compound	symmetry	case	method	remark	result
WMo2S4Te2	Cm	-	r2SCAN+D3(BJ)	-	bulk modulus B0 51 GPa
calcium cadmium zinc telluride (CaCd2ZnTe4)	R3m	-	PET-MAD-S 1.6 (machine-learned potential)	doubtful: the cell is unstable against strain in DFT	bulk modulus B0 36 GPa
Pb4SSeTe2	P3m1	on the lattice of Hg4SSeTe2	HSE06	-	calculated band gap 0.42 eV
Pb5SSe3Te	R3m	-	PET-OMAD-S (machine-learned potential)	-	cell volume per atom 28.8 Å³/atom
titanium cobalt germanide (TiCoGe)	P-62m	-	optB88-vdW	-	magnetic moment 0.11 μB per atom
Co-Pt-Ni compound Co2PtNi	I4/mmm	-	HSE06	-	lowest optical-branch frequency at the BZ center (negative for an imaginary mode) 127.7 cm-1
Ta-Nb-Ru-Pt compound Ta2NbRu6Pt3	C2/m	at 4 GPa	LDA	-	density of electronic states g(E) within roughly 0.4 eV on either side of the Fermi level 0.734 states/eV per atom
aluminum germanide (Al5Ge3)	P1	-	MS-PBEl	-	density of electronic states g(E) within roughly 0.2 eV on either side of the Fermi level 0.258 states/eV per atom
barium strontium gold oxide (Ba4SrAu2O8)	I4/mmm	-	PBEsol	-	direction-averaged hole mass mh (harmonic mean) 1.732 m_0; Hill shear modulus 31.25 GPa; Young's modulus (Voigt–Reuss–Hill average) 83.96 GPa; C11 122.0 GPa; C12 106.0 GPa; C13 45.02 GPa
Pd2Tl3	P-3m1	-	r2SCAN	-	lowest optical-branch frequency at the BZ center (negative for an imaginary mode) 57.34 cm-1
ZnSnAsSb	Cc	-	r2SCAN	-	cell parameter a 8.616 Å; b-axis lattice constant 8.617 Å; c lattice constant 7.453 Å; density ρ 5.591 g cm⁻³; nearest-neighbor distance averaged over all atoms 2.555 Å; angle β between the conventional lattice vectors a and c 125.2 deg
WNi3Mg2	P4/mmm	-	WC+SOC	-	density of electronic states g(E) within roughly 0.2 eV on either side of the Fermi level 0.585 states/eV per atom
Cs2HgPbS4	C2	-	PBEsol	without LO-TO splitting	maximum zone-center phonon frequency (no LO-TO splitting) 327 cm-1
W-Rh-Zn compound W2Rh3Zn	P4/mmm	-	PET-OMat-S (machine-learned potential)	-	bulk modulus B0 231 GPa
barium gold cadmium arsenide (Ba3Au2Cd2As4)	P-3m1	-	HSE06	-	Hill shear modulus 32.87 GPa; Young's modulus (Voigt–Reuss–Hill average) 81.66 GPa; C11 112.0 GPa; C12 36.26 GPa; C13 26.13 GPa; C33 81.65 GPa
Cd4ZnSeTe4	I-4m2	-2.25% biaxial strain in the (001) plane, other dimensions held	Stillinger-Weber (force field)	-	ΔE vs. the undeformed cell 10.86 meV atom⁻¹; average in-plane normal stress (+ tensile, − compressive) -2.530 GPa